| Compound | Symmetry | Case | Functional | Si–As separation averaged over 4 neighbours of the defect's silicon atom (64-site supercell, single-k-point sampling) [Å] |
|---|---|---|---|---|
| CuAu-I ordered InGaAs2 | P-4m2, #115 | indium vacancy defect next to a silicon substitutional on indium, layer-by-layer In/Ga ordering on (001) in place of the nearly random real alloy, charge q = -2, Cs-symmetric | RPBE at r2SCAN's lattice | 2.426 |